Simulation summary

CsLiV2Cl6 [P-6m2] was studied in r²SCAN+rVV10, where its largest site-resolved magnetic moment equals 2.35 μ_B, its Js equals 0.00 T and its energy change from FM to the most stable non-FM ordering equals -165 meV per magnetic atom.
Ta3VO6 [P1] was studied in PBE, where its largest site-resolved magnetic moment equals 1.35 μ_B, its Js equals 0.00 T and its energy change from FM to the most stable non-FM ordering equals -4 meV per magnetic atom.
CsMo2O2(PO4)(P2O7) [P21] was studied in r²SCAN+U (remark: the magnetic order is undecided), where its largest site-resolved magnetic moment equals 0.43 μ_B, its Js equals 0.04 T and its energy change from FM to the most stable non-FM ordering equals -3 meV per magnetic atom.
magnesium ferrite (MgFe2O4) [Fd-3m] was studied in r²SCAN+U, where its largest site-resolved magnetic moment equals 4.03 μ_B, its Js equals 0.00 T and its energy change from FM to the most stable non-FM ordering equals -2.3 meV per magnetic atom. In the lab, it shows an ordered moment of 2.48 μB (spinel, for Fe, Fe3+ on octahedral B site, 14 mol% Mg on A sites, neutron diffraction) and a saturation magnetisation of 0.145 T (spinel, 293 K).
Within r²SCAN+U+rVV10, CrVCl4 [C2/c] is found to have a largest site-resolved magnetic moment of 3.41 μ_B, a Js of 0.00 T and an energy change from FM to the most stable non-FM ordering of -64 meV per magnetic atom.
NaMnVO4 [P-1] was studied in r²SCAN+U, where its largest site-resolved magnetic moment equals 4.10 μ_B, its Js equals 0.00 T and its energy change from FM to the most stable non-FM ordering equals -7 meV per magnetic atom.
Y3GaGe [Pnma] was studied in r2SCAN, where its largest site-resolved magnetic moment equals 0.10 μ_B, its Js equals 0.04 T, its absolute DOS spin polarization at EF equals 27 % and its energy change from FM to the most stable non-FM ordering equals 34 meV per magnetic atom.
Within r²SCAN+U, Mn2CrReO6 [R3] (remark: the magnetic order is undecided) is found to have a largest site-resolved magnetic moment of 4.10 μ_B, a Js of 0.54 T and an energy change from FM to the most stable non-FM ordering of -7.1 meV per magnetic atom.
Within r²SCAN+U, Mn4NF5 [C2] is found to have a largest site-resolved magnetic moment of 3.99 μ_B, a Js of 0.00 T and an energy change from FM to the most stable non-FM ordering of -85 meV per magnetic atom.
CaEuAs2 [P6_3/mmc] was studied in r2SCAN, where its largest site-resolved magnetic moment equals 6.73 μ_B, its Js equals 0.00 T, its absolute DOS spin polarization at EF equals 0.0 % and its energy change from FM to the most stable non-FM ordering equals -7 meV per magnetic atom.
WCl4 [P21/c] was studied in r²SCAN+rVV10, where its largest site-resolved magnetic moment equals 1.05 μ_B, its Js equals 0.00 T and its energy change from FM to the most stable non-FM ordering equals -3 meV per magnetic atom.
Within r2SCAN, EuTcH8 [P4/nnc] is found to have a largest site-resolved magnetic moment of 6.47 μ_B, a Js of 0.81 T, an absolute DOS spin polarization at EF of 100 % and an energy change from FM to the most stable non-FM ordering of 5 meV per magnetic atom.
Within r²SCAN+rVV10, Gd(NH2)F2 [P2_1/m] (remark: the magnetic order is undecided) is found to have a largest site-resolved magnetic moment of 6.88 μ_B, a Js of 1.37 T and an energy change from FM to the most stable non-FM ordering of 0.0 meV per magnetic atom.
Within r²SCAN+U, FeVF6 [P21/c] is found to have a largest site-resolved magnetic moment of 4.08 μ_B, a Js of 0.00 T and an energy change from FM to the most stable non-FM ordering of -58 meV per magnetic atom.
Fe9O10 [P-1] was studied in r²SCAN+U, where its largest site-resolved magnetic moment equals 3.91 μ_B, its Js equals 0.12 T and its energy change from FM to the most stable non-FM ordering equals -69 meV per magnetic atom. Experimentally, Fe0.9O (alloy, Fm-3m) has a saturation magnetisation of 0.251 T (298 K, anomalous ferromagnetic-like off-stoichiometric sputtered film, antiferromagnetic in bulk, SQUID magnetometry).
Tl2CoI4 [P2_1] was studied in r2SCAN, where its largest site-resolved magnetic moment equals 2.45 μ_B, its Js equals 0.00 T and its energy change from FM to the most stable non-FM ordering equals -1 meV per magnetic atom.